Calculated properties

Crystal	Case	Theory	Remark	log10 of the Cu(111)/Si₃N₄ uptake rate ratio at 150 °C
pristine Cu(111) compared with an amorphous Si₃N₄ surface carrying 4.3 NH₂ and 4.3 NH groups per nm²	initial uptake of tetrakis(tert-butoxo)hafnium after the inhibitor pyridine (100 Pa; a layer with a one-molecule gap in each cell wherever it stays), P_prec = 10 Pa	transition-state theory on rev-vdW-DF2//r2SCAN+rVV10 (no better than guessing on published processes)	this method missed its lab check on sticking probabilities; first steps on ideal surfaces, not a film's selectivity; one patch of a glass that a learned potential made; the slab has a lower form; this approach missed its lab check on selectivity; uptake on Cu(111) is rough	-2.0